DFT results

Sc2Ag3YS6 (C2/m, monoclinic)
functional: HSE06
calculated direct band gap: 2.81 eV
calculated E_g (with SOC): 2.66 eV

RbMnBr4 (C2/c)
functional: HSE06
calculated direct band gap: 1.03 eV